Computed values

crystal, symmetry, method, modulus of elasticity in shear [GPa], tensile modulus [GPa]
tetragonal KAu2Cd4, P42/mnm, DFT (r2SCAN), 18, 47
tetragonal Pd8Ga2Te, P4/mmm, DFT (r2SCAN), 55, 149
La2Ni3Ge5, Ibam, DFT (r2SCAN), 60, 152
orthorhombic SrCaSi, Pnma, r²SCAN+rVV10, 26, 63
triclinic Pt4Te3I4, P-1, r²SCAN+rVV10, 11, 28
AcVO3, Pm-3m, DFT (r2SCAN), 104, 264
tetragonal AgCuZnGeTe4, I-4, DFT (r2SCAN), 22, 57
cubic YCr2Al20, Fd-3m, DFT (r2SCAN), 57, 143
triclinic K24Ag7InF48, P-1, DFT (r2SCAN), 15, 40
Sr3Ga4, Immm, DFT (r2SCAN), 24, 59
rhombohedral Sr6Ca7, R-3m, DFT (r2SCAN), 5, 14
scrutinyite (PbO2), -, r²SCAN+rVV10, 46, 123
orthorhombic Ca2GaSi, Amm2, DFT (r2SCAN), 39, 93
orthorhombic CdZn2Te3, Imm2, DFT (r2SCAN), 21, 54
RbTaO3, Pm-3m, DFT (r2SCAN), 138, 339
orthorhombic MnRhSi, Pnma, DFT (r2SCAN), 77, 198